Simulation summary

surface reaction HCOOH_ads → CHOH_ads + O_ads on Ru(0001) with 5.9 × 10¹⁴ cm⁻² of preadsorbed CH3, 1.02 nm² cell by rev-vdW-DF2 (remark: this method missed its lab check on clean surfaces' barriers) → barrier height from the adsorbed reactant to the transition state 0.93 eV, difference in gas-referenced transition-state energy between the covered and clean surfaces (covered − clean) 0.48 eV
reaction AlH3(N(CH3)3)* → AlH2(N(CH3)3)* + H* on Ir(111) precovered with 2.5 Me-amd per nm², 1.61 nm² cell, Me-amd: N,N'-dimethylacetamidinate by rev-vdW-DF2 (remark: this method missed its lab check on clean surfaces' barriers; it may split as it lands) → barrier height from the adsorbed reactant to the transition state 0.32 eV